Compound & Symmetry & System & Theory & Result \\
\hline
PbFe5 & Cmmm & - & PBEsol & magnetic moment 2.0 μ_B/atom \\
Mo2NbTa3 & I4/mmm & (001)-plane biaxial strain: -0.5% & LDA & average DOS within approximately ±0.4 eV of the Fermi level 0.990 states/eV per atom \\